Computed values

With r2SCAN with HSE06's shift, we obtain for glassy Al22.8Nb12.3O64.9 (remark: a learned potential made the glass) a theoretical Tauc-plot optical bandgap of 4.237 eV and a refractive index at 633 nm of 1.937.

Calculations on glassy Si24.1Ca9.3B3.7O63 with r2SCAN with HSE06's shift (remark: a learned potential made the glass) yield a theoretical Tauc-plot optical bandgap of 6.754 eV and a refractive index at 633 nm of 1.556.

With r2SCAN with HSE06's shift, we obtain for glassy Sn25.3Ge5.2Zn4.2O65.3 (remark: a learned potential made the glass) a theoretical Tauc-plot optical bandgap of 2.344 eV and a refractive index at 633 nm of 2.039.

Calculations on glassy Al25.7Si8.1Y4.6O61.6 with r2SCAN with HSE06's shift (remark: a learned potential made the glass) yield a theoretical Tauc-plot optical bandgap of 6.193 eV and a refractive index at 633 nm of 1.673.

With r2SCAN with HSE06's shift, we obtain for amorphous Si51P26Li23 oxide (remark: a learned potential made the glass) a theoretical Tauc-plot optical bandgap of 7.306 eV and a refractive index at 633 nm of 1.495.

Calculations on amorphous Si84P16 oxide with r2SCAN with HSE06's shift (remark: a learned potential made the glass) yield a theoretical Tauc-plot optical bandgap of 7.845 eV and a refractive index at 633 nm of 1.478.

With r2SCAN with HSE06's shift, we obtain for glassy Si23.6P8.3O68.1 (remark: a learned potential made the glass) a theoretical Tauc-plot optical bandgap of 7.707 eV and a refractive index at 633 nm of 1.483.

With r2SCAN with HSE06's shift, we obtain for amorphous Si50Li32Al18 oxide (remark: a learned potential made the glass) a theoretical Tauc-plot optical bandgap of 6.778 eV and a refractive index at 633 nm of 1.542.